Crystal, Symmetry, Functional, Result
La3BiTe3, #148, r²SCAN+rVV10 shifted to the HSE06 gap, n(0) 3.36; ε_inf 11.3; refractive index at 589 nm 3.28; long-wavelength refractive-index anisotropy 0.163; optical anisotropy Δn (589 nm) 0.008; direct absorption edge (α = 1 μm⁻¹) 0.96 eV
Cs2KGaP2, #72, r²SCAN+rVV10 shifted to the HSE06 gap, n(0) 2.53; ε_inf 6.39; refractive index at 589 nm 3.05; long-wavelength refractive-index anisotropy 0.123; optical anisotropy Δn (589 nm) 0.222; direct absorption edge (α = 1 μm⁻¹) 2.06 eV
C13H11N3O2, #2, r²SCAN+rVV10 shifted to the HSE06 gap, n(0) 1.88; ε_inf 3.54; refractive index at 589 nm 2.00; long-wavelength refractive-index anisotropy 0.604; optical anisotropy Δn (589 nm) 0.773; Abbe's number 7.9
Ag4ZrSe4, I-42m, r²SCAN+rVV10 shifted to the HSE06 gap, n(0) 2.62; ε_inf 6.87; refractive index at 589 nm 2.90; long-wavelength refractive-index anisotropy 0.031; optical anisotropy Δn (589 nm) 0.025; direct absorption edge (α = 1 μm⁻¹) 2.41 eV
C14H9O10S2Yb, #2, r²SCAN+rVV10 shifted to the HSE06 gap, n(0) 1.74; ε_inf 3.04; refractive index at 589 nm 1.78; long-wavelength refractive-index anisotropy 0.299; optical anisotropy Δn (589 nm) 0.328; Abbe's number 31
Cs2PtU3O12, #166, r²SCAN shifted to the HSE06 gap, n(0) 2.12; ε_inf 4.49; refractive index at 589 nm 2.21; long-wavelength refractive-index anisotropy 0.089; optical anisotropy Δn (589 nm) 0.102; Abbe's number 16
KTlZrS3, #11, r²SCAN+rVV10 shifted to the HSE06 gap, n(0) 2.65; ε_inf 7.03; refractive index at 589 nm 3.01; long-wavelength refractive-index anisotropy 0.263; optical anisotropy Δn (589 nm) 0.402; direct absorption edge (α = 1 μm⁻¹) 1.97 eV
PmBiO4, #15, r²SCAN shifted to the HSE06 gap, n(0) 2.21; ε_inf 4.89; refractive index at 589 nm 2.36; long-wavelength refractive-index anisotropy 0.084; optical anisotropy Δn (589 nm) 0.087; direct absorption edge (α = 1 μm⁻¹) 2.44 eV
K2AcNpO6, P21/c, r²SCAN shifted to the HSE06 gap, n(0) 1.97; ε_inf 3.88; refractive index at 589 nm 2.03; long-wavelength refractive-index anisotropy 0.003; optical anisotropy Δn (589 nm) 0.002; Abbe's number 21
CaCu2O3, #59, r²SCAN shifted to the HSE06 gap, n(0) 2.35; ε_inf 5.53; refractive index at 589 nm 2.55; long-wavelength refractive-index anisotropy 1.077; optical anisotropy Δn (589 nm) 1.435; direct absorption edge (α = 1 μm⁻¹) 3.50 eV
Pr3GdAl4O12, R32, r²SCAN shifted to the HSE06 gap, n(0) 1.97; ε_inf 3.89; refractive index at 589 nm 2.00; long-wavelength refractive-index anisotropy 0.027; optical anisotropy Δn (589 nm) 0.028; Abbe's number 54
Ac2CuUS6, #12, r²SCAN shifted to the HSE06 gap, n(0) 2.86; ε_inf 8.16; refractive index at 589 nm 2.47; long-wavelength refractive-index anisotropy 0.218; optical anisotropy Δn (589 nm) 1.423; direct absorption edge (α = 1 μm⁻¹) 1.84 eV